Within TASK on r2SCAN geometries, SiC (polytype 3C, space group F-43m, dopant Tl, C-site dopant occupancy 6.25%, concentration 3.0×10²¹ cm⁻³) (periodically repeated neutral dopants, lattice constants fixed at the undoped r2SCAN values, no SOC) (remark: not checked against measurements; the valence band edge is ill-defined) is found to have a theoretical mean energy of the minority-spin Tl p level in the gap (above the valence band edge) of 1.62 eV, a theoretical bottom of the minority-spin Tl p level in the gap (above the valence band edge) of 1.07 eV, a theoretical top of the minority-spin Tl p level in the gap (above the valence band edge) of 2.13 eV, a filling of the minority-spin Tl p level in the gap of 81 % and a share on Tl of the minority-spin Tl p level in the gap of 32 %.